Calculated properties

DFT (r2SCAN) run on KNpF8 (#129) finished: average Bader charge of K = 0.94 e, average Bader charge of Np = 3.30 e, average Bader charge of F = -0.53 e
DFT (r2SCAN) run on BaMg2IrZn (#123) finished: distance between the nearest iridium and zinc atoms = 2.50 Å, distance between the nearest magnesium and iridium atoms = 2.52 Å, distance between the nearest barium and magnesium atoms = 3.55 Å
DFT (r2SCAN) run on Ag6Au5Sb (#12) finished: L* = 88, color coordinate a* = 1, CIE b* = 10, chroma C* = 10
DFT (r2SCAN) run on Ti8ON3 (#12) finished: unscreened plasma energy of the conduction electrons = 3.25 eV, smallest principal value of unscreened ħω_p = 2.87 eV, αs (opaque sample) = 48 %, daylight transmission at 10 nm thickness = 25 %, mean ε2 over 800–2500 nm (interband only, no Drude term) = 24
r2SCAN+rVV10 run on C15H17Cl2NO2 (#2) finished: nitrogen 2p occupation number per atom = 3.4, centre of gravity of the occupied N 2p states with respect to the top of the valence band = -3.35 eV, chlorine 3p occupation number per atom = 5.0, centre of gravity of the occupied Cl 3p states with respect to the top of the valence band = -3.92 eV
DFT (r2SCAN) run on AgPbCuO4 (#74) finished: average volume per atom = 13.4 Å³/atom
DFT (r2SCAN) run on LaRhSi2 (#63) finished: electronic density of states at the Fermi level N(EF) = 0.48 per eV per atom
DFT (r2SCAN) run on Ag2Cr2SiS6 (#12) finished: silver 4d occupation number per atom = 9.8, centre of gravity of the occupied Ag 4d states with respect to the top of the valence band = -3.48 eV, chromium 3d occupation number per atom = 4.7, centre of gravity of the occupied Cr 3d states with respect to the top of the valence band = -2.03 eV, silicon 3p occupation number per atom = 2.2, sulfur 3p occupation number per atom = 4.7
DFT (r2SCAN) run on L1₂-ordered Pt3Ag finished: imaginary part of the interband dielectric function at 0.5 eV = 99, imaginary part of the interband dielectric function at 0.75 eV = 100, imaginary part of the interband dielectric function at 1 eV = 45, imaginary part of the interband dielectric function at 1.25 eV = 35, imaginary part of the interband dielectric function at 1.5 eV = 25, imaginary part of the interband dielectric function at 2 eV = 17
r2SCAN+U run on LuMnF7 (#11) finished: electron effective mass along the a axis = 3.9 mₑ, electron effective mass along the b axis = 4.3 mₑ
DFT (r2SCAN) run on CaAg3 (#59) finished: mean Bader atomic volume of calcium = 13.5 Å^3, mean Bader atomic volume of silver = 23.0 Å^3
r2SCAN+rVV10 run on C14H14N2O (#2) finished: elastic constant C45 = -0.9 GPa, elastic constant C46 = 0.4 GPa, elastic constant C56 = 1.3 GPa